Simulation summary

Compound, System, Theory, Remark, Result
a-In-Ga-O (cation ratio In:Ga = 3:1), "O atom (bonded to 1 In and 2 Ga; 3.38 Å from the defect) at interstitial H (charge +1; as a hydroxyl; nearest metals In at 2.6 Å, In at 2.7 Å, In at 2.8 Å, Ga at 2.9 Å and In at 3.5 Å)", DFT-r2SCAN, such values missed their lab check; a learned potential made the glass, ¹⁷O QCC (C_Q) 5.16 MHz; η_Q 0.73
gas-phase reaction BBr3(NH3) → BBr3 + NH3, -, PBE0-D3(BJ), -, "r(B-N), leaving ligand, reactant geometry 1.600 Å; total Wiberg-Mayer bond order to the leaving ligand 0.74; relaxed force constant of the cleaved bond, before cleavage 237 N/m; Bader fragment charge of the leaving ligand before dissociation 0.07 e; unrelaxed electronic dissociation energy 219 kJ/mol"
the aqueous cleavage of the Si-N bond of Si(NH2)2F-NHSiH3 (a cluster model of silicon nitride) by water, "6 further explicit waters, in pure water, associative path", ωB97M-V/C-PCM//B3LYP-D4, this method missed its lab check, Gibbs free energy of the reactant complex relative to the separated reactants at 25 °C 24.5 kJ/mol; Gibbs free energy of the first transition state (Si-O bond formation) relative to the separated reactants at 25 °C 45.2 kJ/mol; relative free energy ΔG of the adduct IM1 at 25 °C (separated reactants taken as zero) 38.2 kJ/mol; Gibbs free energy of the second intermediate (adduct) relative to the separated reactants at 25 °C 65.1 kJ/mol; free energy of adduct intermediate IM3 with respect to the isolated reactants at 25 °C -17.8 kJ/mol; G(TS4) − G(separated reactants) for H transfer at 25 °C 39.1 kJ/mol
isolated system of one neutral oxygen atom and one neutral technetium atom, "lowest electronic state found, relative to the separate atoms", scalar-relativistic Hartree-Fock, not checked against measurements, pair interaction energy at an interatomic distance of 0.15 Å 11257.2 eV; pair interaction energy at an interatomic distance of 0.2 Å 6611.6 eV; pair interaction energy at an interatomic distance of 0.25 Å 4144.4 eV; pair interaction energy at an interatomic distance of 0.3 Å 2704.0 eV; pair interaction energy at an interatomic distance of 0.35 Å 1835.9 eV; pair interaction energy at an interatomic distance of 0.4 Å 1294.9 eV
clean (0001) facet of Ru, "reaction HfCl4 → HfCl3* + Cl* at a full inhibitor layer of diethyl disulfide (bound by Et2S2 → 2 C2H5S*; 2.5 per nm²), less one molecule per cell,, 1.57 nm² cell", rev-vdW-DF2//r2SCAN+rVV10, "not checked against measurements; the inhibitors move aside, over an unknown barrier", energy change of reaction from isolated reactants to adsorbed products -2.59 eV
hafnon (hafnium silicate), "Si-site vacancy (V_Si), net spin 1 μB at charge -3 and 0 μB at charge -4, in a metastable form at charge -4", DD-r2SCAN, "one charge is never the lowest (negative U); from an extrapolated curve; such barriers missed their lab check, and real ones can be far lower", classical barrier for hole capture at charge state -4 (configuration-coordinate diagram) 0.94 eV
amorphous Si3N4 surface with 4.3 NH2 nm⁻² and 4.3 NH nm⁻², "(3-aminopropyl)triethoxysilane adsorbed, 1.16 nm² cell", optB88-vdW//r2SCAN+rVV10, not checked against measurements; crowded by its periodic images; one patch of a glass that a learned potential made; the slab has a lower form, molecular adsorption energy (negative if bound) -1.55 eV
a-In-Zn-O (cation ratio In:Zn = 1:1), "O atom (bonded to 2 In and 1 Zn at 1.92 to 2.18 Å), defect-free, quenched sample 2", DFT-r2SCAN, such values missed their lab check; a learned potential made the glass, ¹⁷O QCC (C_Q) 4.46 MHz; η_Q 0.33
reaction [Zn(H2O)6]²⁺ + CH3S⁻ ⇌ [Zn(CH3S)(H2O)4]⁺ + 2 H2O in aqueous solution, "ligand, in any protonation state: methanethiolate", ωB97M-V/SMD//B3LYP-D4 with no outer waters, this method missed its lab check; the method's mean absolute error on like measurements is 8.1 log units, lg K for complex formation at 25 °C 15.6; standard Gibbs free energy change for the reaction at 25 °C -89.1 kJ/mol
Cl_Se in free-standing monolayer 2H-WSe2, -, r2SCAN+rVV10 + spin-orbit coupling, such values missed their lab check, "(+/0) donor level above the valence band 0.90 eV; (+/0) donor level below the conduction band 0.51 eV; Fermi-level position of the +1/0 charge-state transition, with the vacuum level as zero -4.19 eV; (0/−) acceptor level above the valence band 1.50 eV; (0/−) acceptor level below the conduction band -0.08 eV; Fermi-level position of the 0/-1 charge-state transition, with the vacuum level as zero -3.59 eV"
solid phase of Ta2I10, "molecular crystal, space group P-1, 1 formula unit per primitive cell, hypothetical packing copied from the Nb analogue", rev-vdW-DF2, -, volumetric mass density 5.890 g/cc
gas-phase dissociation ScCl3(OMe2)⁺ → ScCl2(OMe2)⁺ + Cl, -, ωB97M-V//ωB97X-D3(BJ), not checked against measurements, fragmentation energy at 0 K 1.27 eV